DFT results

## Pd3Mn7 (C2/m, monoclinic)
GGA-PBEsol results
remark: doubtful
average volume per atom: 12.8 Å³ per atom